Simulation summary

Task: estimate the PBEsol result for HfTi₂Pt₂NiAl₃ (#38) (remark: doubtful: the cell and its end members may not have kept one structure).
Answer: energy of mixing ΔE_mix (reference states: Hf₃Pt₂NiAl₃ and Ti₃Pt₂NiAl₃, both in space group P6̄2m) 13.40 meV per atom

Q: What does PET-OMat-S (machine-learned potential) give for Hf2TiPt2NiAl3 (Amm2) (remark: doubtful: the cell and its end members may not have kept one structure)?
A: The energy of mixing ΔE_mix (reference states: Hf₃Pt₂NiAl₃ and Ti₃Pt₂NiAl₃, both in space group P6̄2m) is 8.079 meV per atom.